Within DFT-HSE06, the (110) surface of TaVW4 (P4/mmm) (6.7 Å film) is found to have a density of states within about 0.2 eV of the Fermi level of 0.692 states/eV per atom.

The (10-10) face of F6 Ni1 Rh1 (R-3, #148) (4.3 Å film) was studied in DFT (LDA), where its density of states within about 0.2 eV of the Fermi level equals 0.687 states/eV per atom, its spin polarisation near the Fermi level equals -82.66 % and its largest spin moment on one atom equals 1.811 μB.

The (11-20) face of Pd4 Sc2 Y1 Zn1 (R-3m, #166) (6.8 Å film) was studied in DFT-r2SCAN, where its density of states within about 0.2 eV of the Fermi level equals 0.604 states/eV per atom.

Within mBEEF, the (101) surface of NiCu4Al5 (P4/mmm) (8.7 Å film) (remark: doubtful) is found to have a density of states within about 0.2 eV of the Fermi level of 0.269 states/eV per atom.

The (001) surface of LaRuIn4 (Pmma) (14.8 Å film) was studied in DFT-r2SCAN, where its density of states within about 0.2 eV of the Fermi level equals 0.475 states/eV per atom.

Within DFT-PBEsol, Au2 Ti1 Zn2 (Cmcm, #63) is found to have a density of states within about 0.2 eV of the Fermi level of 0.399 states/eV per atom.

Within DFT-PBEsol, a (100) film of Sr6MgAg (about 9 Å thick ({110} on the underlying tetragonal axes), with Zn for the outermost Mg) is found to have a density of states within about 0.2 eV of the Fermi level of 1.122 states/eV per atom.

The (0 0 1) face of Cu2 In1 (Cmcm, #63) (6.4 Å film) was studied in DFT-PBEsol (remark: doubtful), where its density of states within about 0.2 eV of the Fermi level equals 0.501 states/eV per atom.

Within BEEF-vdW, the (0 1 0) face of Ti1 Zn6 Zr5 (Cmmm, #65) (13.8 Å film) is found to have a density of states within about 0.2 eV of the Fermi level of 0.727 states/eV per atom.

Within r2SCAN+rVV10, the (10-10) surface of NiAgBi2 (P-3m1) (11.1 Å film) is found to have a density of states within about 0.2 eV of the Fermi level of 0.461 states/eV per atom.

Within DFT-r2SCAN, the (101) surface of Ti5NiGa4 (P4/mmm) (11.0 Å film) is found to have a density of states within about 0.2 eV of the Fermi level of 0.659 states/eV per atom, a spin polarisation near the Fermi level of 9.28 % and a largest spin moment on one atom of 1.340 μB.

The (11-20) face of Ba1 Ga1 Zn1 (P6$_3$/mmc, #194) (10.9 Å film) was studied in DFT-HSE06, where its density of states within about 0.2 eV of the Fermi level equals 0.736 states/eV per atom.

Within DFT (LDA), the (0001) surface of NpPd3 (P63/mmc) (7.1 Å film) is found to have a density of states within about 0.2 eV of the Fermi level of 3.174 states/eV per atom, a spin polarisation near the Fermi level of 86.70 % and a largest spin moment on one atom of 3.400 μB.

Sc1 Se1 Te1 (Cmcm, #63) was studied in r2SCAN+rVV10, where its density of states within about 0.2 eV of the Fermi level equals 0.247 states/eV per atom.

Within DFT-PBEsol, the (11-20) face of Au1 Ge1 La1 (P-6m2, #187) (4.4 Å film) is found to have a density of states within about 0.2 eV of the Fermi level of 0.977 states/eV per atom.

Within DFT (LDA), Ga1 La2 Pd1 (P4/mmm, #123) (remark: doubtful) is found to have a density of states within about 0.2 eV of the Fermi level of 0.670 states/eV per atom.